Compound & Space group & System & Theory & Remark & ΔH$_f$ [eV per atom] \\
\hline
Hf$_2$Zr$_2$TiN$_5$ & Immm & - & LAK & doubtful: it includes the strain energy of another functional's geometry & -1.77 \\
In$_4$Se$_3$S & C2/m & two-dimensional (2D) nanosheet, number of layers: 1 & MACE-MPA-0+D3(BJ) (machine-learned potential) & - & -0.46 \\
AlCo$_3$ & Pm$\bar{3}$m & - & MS2 & doubtful: it includes the strain energy of another functional's geometry & -0.33 \\
MnCo$_3$B$_4$ & Pm & - & SevenNet-0 (machine-learned potential) & - & -0.43 \\
Mg$_2$HfZrO$_6$ & R3 & - & MACE-MPA-0 (machine-learned potential) & - & -3.27 \\
NaLiI6O16 & P-4 & - & SevenNet-0 (machine-learned potential) & - & -0.64 \\
SrZn$_2$Cu$_3$ & P6/mmm & - & PET-OMAD-S (machine-learned potential) & - & -0.13 \\
Ta$_2$Nb$_2$C$_3$N & P3m1 & - & PET-OMat-S (machine-learned potential) & - & -0.66 \\
CoAuSi$_2$ & Pmc2$_1$ & - & DFT (PBE) & - & -0.24 \\
NiAl$_2$ & P2$_1$/m & - & PET-OMat-S (machine-learned potential) & - & -0.32 \\
Y$_2$VPO$_8$ & I$\bar{4}$m2 & - & DFT (r2SCAN) & - & -3.33 \\
PdNiSi$_2$ & Pmn2$_1$ & - & WC & doubtful: it includes the strain energy of another functional's geometry & -0.51 \\